Task: estimate the GW (G₀W₀@PBE) result for In4SeS3 [P1].
Answer: calculated band gap 1.83 eV

Task: estimate the SevenNet-l3i5 (machine-learned potential) result for tetragonal KB12Si [P4/mmm, No. 123] (remark: without LO-TO splitting).
Answer: highest zone-center phonon 1290 cm-1

Task: estimate the HSE06@PBE result for Ca2CdSnF8 [P4mm].
Answer: calculated smallest direct gap 4.253 eV

Task: estimate the r²SCAN result for cubic TaNi [Pm-3m, No. 221] (fixed TaRu cell).
Answer: magnetic moment 0.44 μB/atom

Task: estimate the PET-OMAD-S+D3(BJ) (machine-learned potential) result for triclinic HfTiBr5Cl3 [P1, No. 1].
Answer: volume 26.8 Å³/atom

Q: What does PBE+D3(BJ) give for trigonal Zr2S3Se [P3m1, No. 156]?
A: The volume is 22.8 Å³/atom.

Task: estimate the GGA-PBEsol result for tetragonal HgBa2CuO4 [P4/mmm, No. 123] (ε_[100] = +0.5%, uniaxial) (remark: doubtful).
Answer: mean transverse strain -0.171 %

Q: What does EAM (force field) give for monoclinic Co3Pd [C2/m, No. 12]?
A: The volume is 12.3 Å³/atom.

Q: What does PBE+SOC give for zinc blende MgS?
A: The shear modulus (Hill average) is 19.12 GPa, the Young's modulus (Hill average) is 51.20 GPa, the elastic constant C11 is 67.28 GPa, the elastic constant C12 is 45.80 GPa and the elastic constant C44 is 28.12 GPa.

Q: What does PET-OMat-S (machine-learned potential) give for rhombohedral TaNbC2 [R-3m, No. 166] (ε_[11-20] = +3%, uniaxial)?
A: The volume is 11.5 Å³/atom.

Task: estimate the HSE06@PBE result for a 2D slab of BiSbGa2Te6 (+3% equibiaxial in-plane strain).
Answer: calculated smallest direct gap 1.171 eV

Task: estimate the PBE+D4 result for a 2D slab of AgGaSSe (fixed InGaSSe cell) (remark: doubtful).
Answer: work function 5.29 eV